diffusion of the interstitial C along the (101)[010] symmetric tilt grain boundary in θ-CuAl2 by DFT (PBEsol) (remark: not checked against measurements; a lower structure of the clean boundary exists) → segregation energy referenced to the identical defect in bulk CuAl2 (negative values favor segregation) -0.62 eV